Computed values

Formula & Space group & System & Theory & Remark & Result & experiment \\
\hline
tetragonal NbPt6Sn & P4/mmm & - & SCAN+rVV10 & - & average DOS within approximately ±0.2 eV of the Fermi level 0.588 states/eV per atom & - \\
wurtzite MnTe & P63mc & - & WC & not the ground state & average DOS within approximately ±0.2 eV of the Fermi level 0.575 states/eV per atom; Fermi velocity averaged over the Fermi surface 1.395 10⁵ m/s; spin polarization near the Fermi level -70.77 %; maximum atom-resolved spin moment 4.294 μ_B & MnTe (NiAs type, P63/mmc): ordered moment 5 μB (for Mn) \\
trigonal Fe3Al2Ge & P-3m1 & - & PBEsol & - & ρ 7.143 g cm⁻³; mean nearest-neighbour distance 2.436 Å; unit-cell parameter a 4.009 Å; c 4.913 Å; ⟨dNN⟩ (Ge site, 8-fold coordination) 2.442 Å & - \\
orthorhombic CaRuSi3 & Cmmm & - & PET-OMat-S (machine-learned potential) & - & minimum optical phonon frequency ω_min at the Γ point (imaginary modes negative) 83.83 cm^-1 & - \\
monoclinic Al4PAsBiSb & Pm & - & PBEsol & doubtful: the gap is so narrow that the bands may be inverted & direction-averaged hole mass mh (harmonic mean) 0.135 mₑ & - \\
tetragonal Cd5Sn3 & P4/mmm & - & PBEsol & - & volume 23.3 Å³/atom & - \\
trigonal Na2IrF6 & P-31m & - & LDA & - & average DOS within approximately ±0.2 eV of the Fermi level 0.843 states/eV per atom; spin polarization near the Fermi level -93.98 %; maximum atom-resolved spin moment 0.661 μ_B & - \\
Pt5ZnSi & P4/mmm & - & HSE06 & - & VRH shear modulus G 78.24 GPa; Hill-averaged Young's modulus 210.3 GPa; C11 305.5 GPa; C12 216.2 GPa; C13 171.1 GPa; C33 302.3 GPa & - \\
MgHg2Zn2Te5 & C2 & - & r2SCAN & - & E − E(I-4m2 ordering) 0.432 meV per atom & - \\
monoclinic Sc2Hf2Pd9Pt3 & Cm & - & PET-OMat-S (machine-learned potential) & - & volume 16.1 Å³/atom & - \\
tetragonal TaNbAu8Ag2 & P4/mmm & +1.5% uniaxial strain along [001] & PBEsol & doubtful & strain energy per atom 0.499 meV per atom & - \\
Ba5N2SeS & Cm & - & GLLB-SC & - & me* 0.58 mₑ & - \\
NbCrPt6 & P-6m2 & - & MACE-MPA-0 (machine-learned potential) & - & VRH shear modulus G 83.34 GPa; Hill-averaged Young's modulus 223.5 GPa; C11 384.0 GPa; C12 184.8 GPa; C13 153.7 GPa; C33 357.6 GPa & - \\
tetragonal Lu4FeZn3 & P4/mmm & - & PET-OMat-S (machine-learned potential) & - & VRH shear modulus G 34.73 GPa; Hill-averaged Young's modulus 87.89 GPa; C11 105.5 GPa; C12 34.84 GPa; C13 45.98 GPa; C33 97.02 GPa & - \\
hexagonal Co2Ge & P-62m & - & r2SCAN & - & average DOS within approximately ±0.2 eV of the Fermi level 0.883 states/eV per atom; spin polarization near the Fermi level -72.71 %; maximum atom-resolved spin moment 1.394 μ_B & - \\
HfSnO4 & P-4m2 & at 3 GPa & r2SCAN & - & unit-cell parameter a 3.547 Å; c 5.279 Å; ρ 9.033 g cm⁻³; mean nearest-neighbour distance 2.028 Å; minimum distance from Sn to its nearest neighbors 2.034 Å; longest Sn bond length in the first coordination shell 2.034 Å & - \\